First-principles data

Q: What does vdW-DF-cx give for Hf substituting for Nb (3-fold site) in Nb4C3Si (P63/mmc) (12.5% Hf) (remark: doubtful)?
A: The D(E) averaged from about 0.4 eV below to about 0.4 eV above E$_{F}$ is 0.366 states/eV per atom.

Task: estimate the GGA-PBEsol result for P substituting for N in rock-salt ZrN (Fm-3m) (1 in 16).
Answer: D(E) averaged from about 0.4 eV below to about 0.4 eV above E$_{F}$ 0.318 states/eV per atom